DFT results

[PBEsol ΔSCF on r2SCAN+rVV10 geometries] bare (010)-oriented β-Ga2O3 surface, surface Ga atom (bonded to 5 O; 1.7 Å below the adsorbate-free surface's top heavy atom) beside reacted ZnEt2 (split into C2H5Zn (on Ga and O) and C2H5 (on Ga)), at a coverage of 0.73/nm² (remark: its lab check passed, but had no case like this; the surface is metastable, as it has a lower form; its calibration, in a metal, may not carry over; other products may be lower): Ga 2p3/2 BE (vs. E_vac of the adsorbate-free surface, one-point calibration to experiment) = 1123.30 eV
[PBEsol ΔSCF on r2SCAN+rVV10 geometries] clean (110) surface of In0.5Ga0.5As, surface Ga atom (bonded to 3 As, and to O of the adsorbate; 2.6 Å below the adsorbate-free surface's top heavy atom) beside intact adsorbed O2, at a coverage of 0.69/nm² (remark: its lab check passed, but had no case like this; the alloy is an ordered stand-in; its calibration, in a metal, may not carry over; a bond of the surface opens): Ga 2p3/2 BE (vs. E_vac of the adsorbate-free surface, one-point calibration to experiment) = 1121.72 eV
[PBEsol ΔSCF on r2SCAN+rVV10 geometries] clean (110) surface of GaAs, surface Ga atom (bonded to 3 As, and to C of the adsorbate; 0.3 Å below the adsorbate-free surface's top heavy atom) beside intact adsorbed MgCp2, at a coverage of 0.74/nm² (remark: its lab check passed, but had no case like this; partly dissociated, with a bond stretched by over 18%; its calibration, in a metal, may not carry over): Ga 2p3/2 BE (vs. E_vac of the adsorbate-free surface, one-point calibration to experiment) = 1121.60 eV